Computed values

PBE gives tetragonal NaLaRu2O6 (space group I-42m, No. 121) (biaxial ε∥ = -1.6%, (001) plane) a relative change in the (001) interplanar spacing of 1.231 %. PBEsol gives TiTa3Co8 (space group P-4m2) (-1% biaxial strain in the (001) plane) a relative change in the (001) interplanar spacing of 0.907 %. PBEsol gives tetragonal Mn3AgN (space group P-4m2, No. 115) (biaxial ε∥ = -1%, (001) plane) a relative change in the (001) interplanar spacing of 0.557 %. PBEsol gives tetragonal Mn6RuPtN2 (space group P4/mmm, No. 123) (biaxial ε∥ = -0.75%, (001) plane) (remark: doubtful) a relative change in the (001) interplanar spacing of 0.371 %. PBE gives tetragonal GeTiO4 (space group P-421m, No. 113) (biaxial ε∥ = +1.6%, (001) plane) a relative change in the (001) interplanar spacing of -1.005 %. r²SCAN predicts that tetragonal RbCu4Te3 (space group P4/mmm, No. 123) (biaxial ε∥ = +4.5%, (001) plane) has a relative change in the (001) interplanar spacing of -6.137 %. PBEsol predicts that PtNiGa2 (space group P4/mmm) (-1.2% biaxial strain in the (001) plane) has a relative change in the (001) interplanar spacing of 2.247 %. PBEsol predicts that tetragonal LaCuOSe (space group P4/nmm, No. 129) (biaxial ε∥ = +3%, (001) plane) has a relative change in the (001) interplanar spacing of -3.621 %. PBEsol gives Na2ScBiSb (space group P4/nmm) (+2.4% biaxial strain in the (001) plane) a relative change in the (001) interplanar spacing of -1.488 %. PBE gives tetragonal NbCrN (space group P4/nmm, No. 129) (biaxial ε∥ = +1.2%, (001) plane) a relative change in the (001) interplanar spacing of -0.657 %. LDA predicts that tetragonal MnFeNi6 (space group P4/mmm, No. 123) (biaxial ε∥ = +0.8%, (001) plane) has a relative change in the (001) interplanar spacing of -0.952 %. PBEsol predicts that tetragonal Cu3Te2 (space group P4mm, No. 99) (biaxial ε∥ = +4.5%, (001) plane) has a relative change in the (001) interplanar spacing of -4.106 %. PBEsol predicts that tetragonal Y2Sc2InN5 (space group I4mm, No. 107) (biaxial ε∥ = -2%, (001) plane) has a relative change in the (001) interplanar spacing of 2.092 %. PBEsol gives Y3Si6N11 (space group P4bm) (-1% biaxial strain in the (001) plane) a relative change in the (001) interplanar spacing of 0.341 %. PBEsol predicts that BaSrW2O8 (space group I-4) (+1.5% biaxial strain in the (001) plane) has a relative change in the (001) interplanar spacing of -1.436 %. PBEsol predicts that Pb5STe4 (space group I4/mmm) (-1% biaxial strain in the (001) plane) has a relative change in the (001) interplanar spacing of 0.121 %. PBE gives MgZnO2 (space group P-4m2) (-2% biaxial strain in the (001) plane) a relative change in the (001) interplanar spacing of 2.918 %. PBEsol predicts that KLaMg2O4 (space group P4/mmm) (-3% biaxial strain in the (001) plane) has a relative change in the (001) interplanar spacing of 1.269 %. PBEsol predicts that orthorhombic Mn2CoNi (space group Pmmm, No. 47) (biaxial ε∥ = +1%, (001) plane) has a relative change in the (001) interplanar spacing of -0.513 %. PBEsol gives tetragonal Pt5TlSi (space group P4/mmm, No. 123) (biaxial ε∥ = +1.5%, (001) plane) a relative change in the (001) interplanar spacing of -1.630 %. PBEsol predicts that tetragonal Mn6InGaN2 (space group P4/mmm, No. 123) (biaxial ε∥ = -1.5%, (001) plane) has a relative change in the (001) interplanar spacing of 1.298 %. PBEsol predicts that KLaTi2O6 (space group P4/mmm) (+2.4% biaxial strain in the (001) plane) has a relative change in the (001) interplanar spacing of -1.490 %. PBE predicts that tetragonal Hf4ZrC5 (space group I4/mmm, No. 139) (biaxial ε∥ = +1.5%, (001) plane) has a relative change in the (001) interplanar spacing of -0.580 %. PBEsol gives tetragonal InLiO (space group P4/mmm, No. 123) (biaxial ε∥ = -0.75%, (001) plane) a relative change in the (001) interplanar spacing of 0.143 %. PBEsol gives NaCuS (space group P4/nmm) (+1% biaxial strain in the (001) plane) a relative change in the (001) interplanar spacing of -0.860 %. PBEsol gives tetragonal SnSiGe2 (space group I-42d, No. 122) (biaxial ε∥ = -2%, (001) plane) a relative change in the (001) interplanar spacing of 1.690 %. PBE predicts that tetragonal Sr2RuNbO6 (space group I4/m, No. 87) (biaxial ε∥ = -1.5%, (001) plane) has a relative change in the (001) interplanar spacing of 1.155 %. LDA gives tetragonal Co2B (space group I4/mcm, No. 140) (biaxial ε∥ = +3%, (001) plane) a relative change in the (001) interplanar spacing of -3.050 %. PBE gives tetragonal Cd2SSe (space group P-4m2, No. 115) (biaxial ε∥ = -2.4%, (001) plane) a relative change in the (001) interplanar spacing of 3.274 %. LDA predicts that ThCr2Si2-type LaPd2As2 (biaxial ε∥ = +1%, (001) plane) has a relative change in the (001) interplanar spacing of -1.202 %. PBE predicts that tetragonal MgVPCl (space group P4/mmm, No. 123) (biaxial ε∥ = -0.75%, (001) plane) has a relative change in the (001) interplanar spacing of 0.200 %. PBEsol predicts that tetragonal CaPd2As2 (space group I4/mmm, No. 139) (biaxial ε∥ = +2%, (001) plane) has a relative change in the (001) interplanar spacing of -2.197 %.